HSE06 on r2SCAN geometries predicts that an H atom (neighbours Zn at 1.66 Å (which has 3 O), Zn at 1.66 Å (3 O); nearest O at 2.66 and 2.76 Å) at an O vacancy holding one H (charge -1; as H on metal; the missing O was bonded to 1 In and 3 Zn; nearest metals In at 1.6 Å, In at 1.8 Å, Zn at 2.0 Å, Zn at 3.6 Å and In at 3.9 Å) in amorphous InGaZnO4 (cooled at 270 K/ps) (remark: such values missed their lab check, which had only other elements; a learned potential made the glass; metals trap two of the electrons, and in HSE06 such forms are almost never as stable as charge +1; includes a lasting rearrangement of the glass) has a C_Q(²H) of 0.068 MHz and an electric field gradient asymmetry parameter of 0.48.